Computed values

HSE06 gives a vacancy of Si next to interstitial Li in diamond cubic Si (space group Fd-3m) (charge +1, spin 1, about C3v symmetry, nucleus: Si with 3 Si at 2.35 to 2.36 Å, 3.93 Å from the atom with the most spin) (remark: rough, as it's sensitive to the k-mesh; the isotropic part lacks core polarization) a ²⁹Si A-tensor principal component of least magnitude of 9.63 MHz, a middle principal silicon-29 HFC value by magnitude of 9.63 MHz and a silicon-29 hyperfine interaction along the principal axis of strongest coupling of 40.3 MHz.

HSE06 gives the complex formed by Si-site Be and Si-site Ga in 4H-carborundum (space group #186) (4H polytype, charge 0, spin 1/2, on the hexagonal site of Si and the hexagonal site of Si, about C1 symmetry, nucleus: Si with 4 C at 1.86 to 1.90 Å, 1.86 Å from the atom with the most spin) (remark: not fully relaxed; probably depends on the cell's size; the isotropic part lacks core polarization) a ²⁹Si A-tensor principal component of least magnitude of 12.8 MHz, a middle principal silicon-29 HFC value by magnitude of 13.1 MHz and a silicon-29 hyperfine interaction along the principal axis of strongest coupling of 13.7 MHz.